When the orthorhombic Zr₃CN₂(010) surface (Immm) (6.9 Å thin film) is calculated with PBE (remark: doubtful: it includes the strain energy of another functional's geometry), the specific surface energy is 1.4 J/m^2.

When the (100) surface of Ba4Sr (I4/m) (5.4 Å film) is calculated with PBE, the specific surface energy is 0.6 J/m^2.

We ran PBEsol on the (010) surface of CaMgSi (Pnma) (4.4 Å film) and found that its specific surface energy is 1.0 J/m^2.

We ran PBEsol on the monoclinic Bi₂Ba₂O₂Se₃(010) surface (C2/m) (8.3 Å thin film) and found that its specific surface energy is 0.5 J/m^2.

We ran WC on a (110) slab of orthorhombic tridymite (silica) (C222₁) (4.3 Å thin film) and found that its specific surface energy is 0.7 J/m^2. Experimentally, SiO2 (amorphous) has a mean surface energy of 0.27 J/m² (surface enthalpy).

When the (010) surface of SnSiO4 (Cmmm) (13.0 Å film) is calculated with rigid-ion Morse (force field), the specific surface energy is 1.9 J/m^2.

We ran PBE on the orthorhombic CuMgO₂(100) surface (Pmn2₁) (8.3 Å thin film) (remark: doubtful: it includes the strain energy of another functional's geometry) and found that its specific surface energy is 1.2 J/m^2.

When the rhombohedral ordered Cd₀.₅Zn₀.₅S(11-20) surface (R3m) (3.9 Å thin film) is calculated with PBEsol, the specific surface energy is 0.3 J/m^2.

We ran PBEsol on the trigonal WTaN₂(11-20) surface (P3m1) (9.0 Å thin film) (remark: doubtful: it includes the strain energy of another functional's geometry) and found that its specific surface energy is 1.4 J/m^2.

When the tetragonal Ni₂SrAs₂(101) surface (I4/mmm) (11.6 Å thin film) is calculated with PBE, the specific surface energy is 0.7 J/m^2.

We ran PBE on the (001) surface of Ti (Fm-3m) (6.2 Å film) and found that its specific surface energy is 1.6 J/m^2. In experiments on Ti (P63/mmc), the mean surface energy is 1.7 J/m².

We ran PET-OMat-S (machine-learned potential) on the trigonal ordered Mg₀.₅Zn₀.₅O(11-20) surface (P3m1) (4.9 Å thin film) and found that its specific surface energy is 1.2 J/m^2.